compound & case & functional & shortest Si(adsorbate)-Co(surface) bond length [Å] \\
\hline
SiH3 adsorbed on bare CoSi2(111), ending in a Si-Co-Si trilayer & coverage 0.91 per nm², intact & RPBE & 2.26 \\
SiI$_4$/Co(0001), clean surface & coverage 1.19 per nm², reacted: split into Si (on Co) and 4 × I (on Co), 4 I-Si bonds opened & vdW-DF2 & 2.27 \\